Calculated properties

Ru [P63/mmc], adsorbed atomic B on the (0001) surface, unreconstructed, with the A step (close-packed, with a square microfacet), on the vicinal (01-19) surface with terraces 10.5 Å wide on average, between A and B steps in turn, one B per 8.1 Å of step, with B at the step, bonded to 2 Ru of the step's foot and 2 Ru of the step's edge | RPBE on rescaled PBEsol geometries (remark: not checked against measurements) | relative energy ΔE with respect to the most favorable terrace site -0.71 eV